Q: What does PET-OMAD-S (machine-learned potential) give for Mg2HfZn3(110) surface (space group P4/mmm) (8.9-Å-thick slab)?
A: The surface energy is 1.11 J m-2.

Task: estimate the r2SCAN result for RuNi5(010) surface (space group Pmmn) (11.2-Å-thick slab).
Answer: surface energy 2.40 J m-2